Calculated properties

LuPt2Ni (P4/mmm) by BEEF-vdW => elastic constant C12 111.7 GPa, elastic constant C13 122.0 GPa, elastic constant C33 227.7 GPa, elastic constant C44 87.42 GPa, largest spin moment on one atom 0.390 μB, Poisson's ratio (Hill average) 0.297